G0W0@ωB97X-D3(BJ)//ωB97X-D3(BJ) predicts that gaseous Bi(OH) (name: hydroxobismuth) (remark: not checked against measurements) has a binding energy of occupied level 7 (counted from the highest, with levels of like energy grouped) of 15.3 eV, a binding energy of occupied level 8 (counted from the highest, with levels of like energy grouped) of 17.8 eV, a binding energy of occupied level 9 (counted from the highest, with levels of like energy grouped) of 19.2 eV and a binding energy of occupied level 10 (counted from the highest, with levels of like energy grouped) of 29.7 eV.
HSE06-D3(BJ)//r²SCAN+rVV10 gives the etch step *In + *OH + HF(g) + NH3(g) → *In-F + H2O(g) + NH3(g) (HF turning OH into H2O, with NH3 as the proton's relay) on hydroxylated bixbyite In2O3(111) (3.4 bridging OH nm⁻²) (1.78 nm² slab model) (remark: not checked against measurements) a co-adsorption energy of both molecules before reaction (negative if bound) of -2.01 eV, a reaction energy (from the separated reactants to the separated products) of 0.10 eV, a reaction energy (from the separated reactants to the separated products, at the best site found) of -0.38 eV and a reaction energy (from the separated reactants to the adsorbed products, before desorption) of -1.70 eV.
PBE0-D3(BJ)//ωB97X-D3(BJ) predicts that the gas-phase dissociative ionization e⁻ + Ni(OH)(dmap) → Ni(dmap) + OH⁺ + 2 e⁻ (dmap: 1-dimethylamino-2-propoxo) (remark: not checked against measurements) has a thermochemical threshold energy at 0 K of 17.09 eV.
r²SCAN+rVV10 predicts that substitutional Mn on the Cd site in wurtzite cadmium sulfide has a Bader charge of the Mn atom (defect charge +1) of 1.30 e and a Bader charge of the Mn atom (defect charge 0) of 1.24 e.
r2SCAN gives m-phase ZrO2 (P21/c) containing silicon at 3.12% and tin at 3.12% of all cations (zero stress, one Zr30SiSnO64 special quasirandom structure (SQS)) a mean static permittivity (at fixed strain) of 19.5, a lowest principal static permittivity (at fixed strain) of 16.3, a middle principal static permittivity (at fixed strain) of 20.0 and a highest principal static permittivity (at fixed strain) of 22.1.
HSE06 gives Co on La's site in hexagonal La2O3 [P-3m1] (net spin 6 μB at charge +2 and 5 μB at charge +1) (remark: the same atoms are lower as another defect; the spin is unsure; the host also self-traps holes; from an extrapolated curve; such barriers missed their lab check, and real ones can be far lower) a classical capture barrier from the configuration-coordinate curves (hole capture at charge +1) of 0.04 eV and a Marcus capture barrier (hole capture at charge +1) of 0.05 eV.
ωB97X-D3(BJ) gives the gas-phase addition of N2H4 to Nb((CH3)3CN)(N(CH3)2)3 to give Nb((CH3)3CNH)(N(CH3)2)3(NH2NH) (with N2H4 as the second reactant) a Hirshfeld charge on the Nb in the product of 0.82 e.
HSE06 predicts that substitutional Mn on the Ga site adjacent to a vacancy on the Ga sublattice in gallium nitride (charge +2, spin 5/2, about Cs symmetry, nucleus: Ga with 4 N at 1.93 to 1.94 Å, 5.57 Å from the atom with the most spin, mean of 2 alike) (remark: a state with opposed spins is lower; the ground state is unsure; the isotropic part lacks core polarization) has an isotropic ⁶⁹Ga hyperfine coupling a of -21.0 MHz and an axial ⁶⁹Ga hyperfine coupling b (A∥ = a + 2b) of -0.23 MHz.
HSE06 gives substitutional S on the O site adjacent to substitutional Sn on the Si site in α-quartz silica (charge +1, spin 1/2, about C1 symmetry, nucleus: O with 1 Si at 1.62 Å and 1 Sn at 1.91 Å, 3.04 Å from the atom with the most spin) a principal ¹⁷O hyperfine value (smallest in size) of -2.29 MHz, a principal ¹⁷O hyperfine value (middle in size) of -2.86 MHz, a principal ¹⁷O hyperfine value (largest in size) of -17.0 MHz and a core-polarization part of the isotropic ¹⁷O hyperfine coupling of 3.51 MHz.
LC-ωPBE-D3(BJ)/SMD//B3LYP-D4 gives the aqueous cleavage of the Si-H bond of SiH2(NH2)-H (a cluster model of hydrogen-rich nitride or polysilazane) by F⁻ (3 further explicit waters, etchant at 1 mol/L, associative path) (remark: this method missed its lab check) a Gibbs energy of the reactant complex relative to the separated reactants (25 °C) of 31.9 kJ/mol, a Gibbs energy of the first transition state relative to the separated reactants (Si-F forms, 25 °C) of 50.1 kJ/mol, a Gibbs energy of the first intermediate relative to the separated reactants (adduct, 25 °C) of 42.4 kJ/mol, a Gibbs energy of the second transition state relative to the separated reactants (H transfer, 25 °C) of 52.0 kJ/mol, a Gibbs energy of the second intermediate relative to the separated reactants (adduct, 25 °C) of 31.9 kJ/mol and a Gibbs energy of the third transition state relative to the separated reactants (Si-O forms, 25 °C) of 70.8 kJ/mol.
r²SCAN+rVV10//rev-vdW-DF2 gives SiCl4 adsorbed on Si-terminated PtSi(011) (axes b < a < c) precovered with 3.8 CH3 per nm² (lateral cell area: 1.58 nm²) (remark: the same calculation in rev-vdW-DF2 missed its lab check on clean surfaces) an adsorption energy (negative if bound) of -0.48 eV and a change in adsorption energy from the clean surface (positive if weaker) of -0.04 eV.
LC-ωPBE-D3(BJ)/SMD//B3LYP-D4 gives the solution-phase Si-Si bond oxidation of SiH2(SiH3)-SiH3 (Si cluster model, oxidizer: H2O2, solvent: water) (stepwise oxidative pathway, 1 M etchant, 4 added explicit waters) (remark: this method missed its lab check) a Gibbs energy of the reactant complex relative to the separated reactants (25 °C) of 27.5 kJ/mol, a Gibbs energy of the intermediate relative to the separated reactants (with the bond whole, 25 °C) of 94.8 kJ/mol, a Gibbs energy of the second transition state relative to the separated reactants (Si-O forms, Si-Si breaks and O-O breaks, 25 °C) of 134.5 kJ/mol and a Gibbs energy of the product complex relative to the separated reactants (25 °C) of -460.8 kJ/mol.
HSE06 predicts that Mn on Zr's site in monoclinic ZrO2 [P21/c] (charge +1, spin 2, about C1 symmetry, nucleus: O with 3 Zr at 2.05 to 2.19 Å, 4.1 Å from the atom with the most spin) has an isotropic ¹⁷O hyperfine coupling a of -1.60 MHz, an axial ¹⁷O hyperfine coupling b (A∥ = a + 2b) of -1.51 MHz, a quadrupole coupling eQVzz/h of ¹⁷O of 1.00 MHz, a field-gradient asymmetry η of 0.84, a net spin on the atom (in its Voronoi cell) of 0.031 electrons and a net s spin on the atom (in its PAW sphere) of 0.001 electrons.
optB88-vdW//rev-vdW-DF2 predicts that CH3CH2OH* → CH3CHOH* + H* on EtCp-precovered Rh(111) (1.9 EtCp/nm²) (lateral cell area: 1.57 nm²) (remark: not checked against measurements) has a reaction energy (each species adsorbed separately) of 0.02 eV.
r²SCAN+rVV10 predicts that the reaction PH3(g) → PH2* + H* (dissociative adsorption; PH2 goes to the Al atom and H to the As atom) at two bonded surface atoms (bare Al and bare As) on adsorbate-free GaAs(110) (lateral cell area of 1.35 nm²) (remark: not checked against measurements) has an adsorption energy before reaction (negative if bound) of -1.00 eV and a reaction energy (from the separated reactants to the product) of -0.73 eV.
r²SCAN+rVV10 predicts that the reaction Ge-Se + H2 → Ge-H + H-Se of one molecule with one Ge-Se bond in non-crystalline GeSe (at one 2.53 Å bond picked for a low transition state, with the attacked Ge bonded to 2 Se and 1 Ge, and the leaving Se to 2 Ge at an angle of 99° to the bond, with the molecule beside it, before it reacts) (remark: a learned potential made the glass) has a Bader charge of the attacked Ge of 0.58 e, a Bader charge of the leaving Se of -0.61 e, a Bader charge of the molecule's attacking H of -0.06 e and a Bader charge of the transferred H of 0.03 e.
DD-PBE0 gives self-trapped holes (a peroxide at charge +2) in amorphous In-Ga-Zn oxide (In:Ga:Zn = 2:3:1) (around an O site at the top of the valence band (atoms within a few Å), original neighbours Ga 1.86 Å, Zn 1.88 Å, In 2.06 Å, Fermi energy at the conduction-band minimum, against the pristine film) (remark: a learned potential made the glass; not checked against measurements, and a related check on crystals missed; one site in one model) a formation energy (charge +2) of 4.27 eV.
LDA + Kubo-Greenwood on PBEsol geometries gives a random distribution of Ag on the Al sublattice of aluminum [Fm-3m, cubic] (mean over directions with stationary atoms, 2.9 defects for every 100 sites of the host lattice) a residual resistivity of 2.7 μΩ cm and a residual resistivity per defect concentration of 0.94 μΩ cm per % of sites.
r2SCAN gives an O atom (bonded to 1 In and 3 Zn; 3.49 Å from the defect) at interstitial H (charge +1; as a hydroxyl; nearest metals Zn at 2.3 Å, Zn at 2.5 Å, Zn at 2.5 Å, In at 2.6 Å and Zn at 2.7 Å) in amorphous indium-zinc oxide (1:2 In:Zn) (remark: not checked against measurements; a learned potential made the glass; without the cell's charged background, about 0.2 eV higher per unit of positive charge; with the core hole its sign may differ) an initial-state O 1s binding-energy shift (relative to its element's mean in the defect-free film) of -0.05 eV and an initial-state O 1s binding-energy shift (relative to the same atom without the defect) of -0.06 eV.
RPBE//rev-vdW-DF2 gives the reaction SiH3N(CH3)2* → SiH2N(CH3)2* + H* on Ni/Si-terminated NiSi(111) precovered with 1.9 (EtCp) per nm² (lateral cell area: 1.54 nm²) (remark: the saddle has no imaginary mode on a rigid slab; any barrier to entering the layer is left out; the saddle is mainly another motion than the bond's breaking) an energy of the transition state relative to the gas-phase reactant of 0.77 eV.
ωB97M-V//r²SCAN+rVV10 gives the reaction O-H* + O-SiH2(NHtBu)* → (O)2SiH2* + tBuNH2 (later ligand exchange; following O-H* + SiH2(NHtBu)2 → O-SiH2(NHtBu)* + tBuNH2; the grafted Si is bonded to one O of the surface) on OH-terminated α-Al2O3(0001) with a bridging-OH coverage of 15.3 per nm² (lateral cell area of 1.37 nm²) (remark: not checked against measurements) a reaction energy (to the separated products, at the best site found) of 0.46 eV.
PBE0-D3(BJ)//ωB97X-D3(BJ) predicts that the gas-phase abstraction Ta(CH3O)5 + OH → Ta(CH3O)4(HCHO) + H2O (remark: the same calculation in ωB97M-V missed its lab check on transition metals' reaction enthalpies) has a reaction enthalpy at 298 K of -102.7 kJ/mol.
HSE06 predicts that Cu on Ti's site in tetragonal BaTiO3 [P4mm] (remark: the perfect host is probably unstable at 0 K; not converged with the cell's size; less sure for a partly filled d or f shell; the host's gap is unsure; this method missed its lab check) has a transition level above valence band (+1/-2) of 0.53 eV and a transition level below conduction band (+1/-2) of 2.81 eV.
HISS predicts that interstitial-type H defect near the boundary of non-crystalline HfO2 on non-crystalline In2O3 (distance to interface 1 = 4.9 Å, in a-In2O3, CN(O) = 1 at q = +1, CN(In) = 1 at q = -1) (remark: one site in one model; one charge is only metastable; the same calculation in HSE06 missed its lab check) has a transition level above valence band of amorphous In2O3 (+1/-1) of 4.49 eV.
r²SCAN ΔSCF gives an added Ta atom (bonded to 6 O at 1.86 to 2.35 Å and 1 N at 2.17 Å; 2.4 Å into the amorphous Al2O3 from the electrode's outer plane) at Ta on Al's site (2.4 Å into the amorphous Al2O3 from the electrode's outer plane) in a stack of TaN(001)/a-Al2O3/TaN(001) (+4.8 O/nm²) (remark: atoms' shifts narrowly missed their lab check; one small model of the interface; the stack has a lower, rebuilt form; a final state screened by an electron from the metal, up to 1 eV under the poorly screened one) a difference of the Ta 4f binding energy from that of gaseous TaF5 (the solid's counted from the Fermi level, and the gas's from the vacuum level) of -9.78 eV and a core-level Ta 4f binding-energy shift (relative to the mean line inside the electrode without the defect) of 1.95 eV.
RPBE on r²SCAN geometries gives Zn substituting for Ta in amorphous Ta39Al14N47 (avg. over sites) (remark: not checked against measurements; a learned potential made the glass; only 2 sites gave a value; sites were chosen for an easy hop of the host's atom) a binding energy to a neighbouring Ta vacancy (positive if they attract) of -0.03 eV, a barrier to hop into a neighbouring Ta vacancy of 0.26 eV and an activation energy of the vacancy hop relative to Ta's own (barrier difference less binding) of -1.67 eV.
HSE06 on r²SCAN geometries predicts that Ta_i in amorphous Si2N2O (q = 0, mean over supercells) (remark: not checked against measurements; a learned potential made the glass; a lower path may be missing; a saddle is unconfirmed; the guest binds to a flaw of the glass in some cells) has a barrier to migrate 10 Å from its lowest site of 5.40 eV.
r²SCAN on r²SCAN+rVV10 geometries predicts that the reaction B-O + H2 → B-H + H-O of one molecule with one B-O bond in Si30B8O72 model of borosilicate glass with four B for every 15 Si (attack on B in one BO3 unit, breaking a representative 1.37 Å bond to the O that bridges 1 B and 1 Si at 118°) (remark: barely checked against measurements; the glass is a bond-switching model; probably about 0.2 eV too low, to judge by coupled cluster on molecules; the attacked bond doesn't fully break) has a transition-state energy (relative to the free gas and the empty glass) of 2.18 eV and an activation barrier (from the molecule's lowest state beside the bond) of 1.54 eV.
r²SCAN ΔSCF predicts that the nearest metal to an H on metal at an O vacancy holding one H (charge -1; with two electrons trapped on metals) in amorphous In-Zn oxide (In:Zn = 2:1) (remark: not checked against measurements; a learned potential made the glass; without the cell's charged background, about 0.2 eV higher per unit of positive charge; most sites may ionize in a larger cell; some sites aren't minima in HSE06; some sites include a lasting rearrangement of the glass; most sites are probably less stable than at charge +1) has a core-level In 3d binding-energy shift (relative to its element's mean in the defect-free film, mean over 12 sites where that is In) of 0.02 eV, a core-level In 3d binding-energy shift (relative to its element's mean in the defect-free film, lowest of 12 sites where that is In) of -0.25 eV, a core-level In 3d binding-energy shift (relative to its element's mean in the defect-free film, highest of 12 sites where that is In) of 0.34 eV, a core-level In 3d binding-energy shift (relative to its element's mean in the defect-free film, mean over the 7 sites where it's bonded to 4 O and 1 H) of 0.06 eV, a core-level In 3d binding-energy shift (relative to its element's mean in the defect-free film, mean over the 4 sites where it's bonded to 5 O and 1 H) of -0.01 eV and a core-level Zn 2p binding-energy shift (relative to its element's mean in the defect-free film, mean over 8 sites where that is Zn) of 0.23 eV.
binary-encounter-Bethe (BEB) theory on Hartree-Fock orbitals with an ωB97M-V threshold predicts that gaseous RuS3 (name: ruthenium trisulfide) (remark: not checked against measurements) has a total electron-impact ionization cross section at 10 eV of 0.0688 Å².
ωB97M-V/SMD//B3LYP-D4 predicts that the third transition state in the aqueous cleavage of the Si-Si bond of Si(OH)3-SiH2F (a cluster model of silicon) by water (3 further explicit waters, in pure water, associative path; at this point: 3 H transfers) has an intrinsic atomic orbital charge on the central Si of 1.94 e and an intrinsic atomic orbital charge on the leaving Si of 0.45 e.
r²SCAN on r²SCAN+rVV10 geometries gives one NH3 molecule in organosilicate glass (SiCOH) with 25% of its bridges as Si-CH2-Si (Si32C16O48H32 model) (at one cell's bottleneck, in a ring of 10 Si, 3 C and 7 O atoms, centred 2.07 Å from the nearest atom of the undisturbed glass, closest contact H to O 1.94 Å) (remark: not checked against measurements; the glass is a bond-switching model) a barrier to permeation (highest point of the easiest path through the glass, relative to the free gas) of 0.51 eV and a barrier to diffusion (highest point of the easiest path through the glass, relative to the lowest site) of 0.80 eV.